Computed values

Calculations on the dissociation of adsorbed Mo(NH2)F into adsorbed Mo(NH2) and F on Mo/N-terminated β-Mo2N(001) with rev-vdW-DF2 (remark: the program warned about an electronic state) yield a Mo-F distance in the transition state (breaking bond) of 3.29 Å, a magnitude of the transition state's imaginary frequency (rigid slab) of 18 cm-1, a net Bader charge on the adsorbate in the transition state of -0.75 e and a zero-point correction to the forward barrier of -0.02 eV.